Simulation summary

We ran r2SCAN+U on Ba5Ho8Mn4O21 in I4/m and found that its electron effective mass is 3.50 m0.

When Zr2GaSb3 in P-4m2 is calculated with r2SCAN (remark: metallic, and in good metals electrons carry most of the heat), the Wiedemann–Franz estimate of κe at room temperature is 23 W m-1 K-1, the Pugh ratio (K/G) is 1.45, the longitudinal sound velocity vL is 4.97 km/s, the transverse acoustic velocity is 2.98 km/s, the vm is 3.30 km/s, the Debye temperature is 348 K and the minimum lattice thermal conductivity is 0.76 W m-1 K-1.

We ran r2SCAN+rVV10 on Cs2US2Br4 in C2/m and found that its nearest-neighbour bond length d(U–S) is 2.35 Å, its nearest-neighbour bond length d(U–Br) is 2.76 Å and its nearest-neighbour bond length d(Cs–Br) is 3.70 Å.

We ran r2SCAN on C14 ZrFe2 in P63/mmc and found that its N(EF) is 0.57 per eV per atom.

When Sr3TeSe2 in Immm is calculated with r2SCAN+rVV10, the electron effective mass along the b axis is 0.34 m0, the electron effective mass along the a axis is 0.41 m0 and the effective mass of electrons along the crystallographic c axis is 0.42 m0.

We ran r2SCAN on Sr2NiSn6 in P-3m1 and found that its volume per atom is 26.4 Å³ per atom.

When tribarium tungstate (Ba3WO6) in P1 is calculated with r2SCAN with spin–orbit coupling, the valence-band spin splitting Δv is 0.00 meV, the conduction-band spin splitting is 0.00 meV and the spin-splitting coefficient αCB is 0.07 eV Å.

When Rb2AgAlH6 in I4/mmm is calculated with r2SCAN, the electron effective mass for density of states calculations is 3.0 m0, the effective density of states for electrons at room temperature is 1.3e+20 per cm³, the energy distance from the lowest conduction band to the next is 2.18 eV, the effective mass of a hole (m*h) is 0.49 m0, the hole density-of-states effective mass is 0.87 m0 and the hole effective density of states (Nv) at room temperature is 2e+19 per cm³.